## amorphous InGaZnO4 quenched at 3 K/ps, O atom (neighbours Ga at 1.86 Å (which has 4 O), Ga at 1.88 Å (4 O), Ga at 1.88 Å (4 O)), undefected host, quenched structure no. 3, broadening width 1 eV, energies corrected to reproduce the experimental peak in ZnO
r²SCAN with a full core hole results
remark: not checked against measurements; a learned potential made the glass
O K-edge absorption cross section at the 1st of 2 peaks: 1.50 Mb
X-ray absorption cross-section σ at the 2nd of 2 O K-edge peaks: 1.20 Mb